Simulation summary

## CoNi₇ (Fm3̄m)
HISS results
spin polarisation in the vicinity of the Fermi level: -38.50 %
maximum local spin moment: 2.181 μB

## MnGa₂In₆ (P6̄2m)
LDA results
remark: doubtful
spin polarisation in the vicinity of the Fermi level: -44.19 %

## Rh₃NiGa₂ (P3̄m1), [0001]–[112̄0] shear strain: +0.75%
PBEsol results
remark: doubtful: two programs disagree under PBEsol
spin polarisation in the vicinity of the Fermi level: -21.72 %

## Ta₂NbVS₈ (Pmm2)
r²SCAN+rVV10 results
remark: doubtful
spin polarisation in the vicinity of the Fermi level: -33.82 %

## normal spinel CuGa₂O₄
r²SCAN results
spin polarisation in the vicinity of the Fermi level: -97.25 %
maximum local spin moment: 0.659 μB

## Nb₃Ru₆MnFe₂ (Immm)
r²SCAN results
spin polarisation in the vicinity of the Fermi level: 30.55 %
Γ-point frequency of the computational cell's topmost phonon branch: 258.3 cm^-1
maximum local spin moment: 3.950 μB
NbRu₂Fe–NbRu₂Mn mixing energy (Fm3̄m endmembers as reference): -1.997 meV atom⁻¹

## FeZnAl (Fmm2)
PBEsol results
spin polarisation in the vicinity of the Fermi level: -43.76 %
maximum local spin moment: 0.525 μB

## BaCrF₆ (R3̄m)
r²SCAN+rVV10 results
spin polarisation in the vicinity of the Fermi level: 100 %
maximum local spin moment: 1.781 μB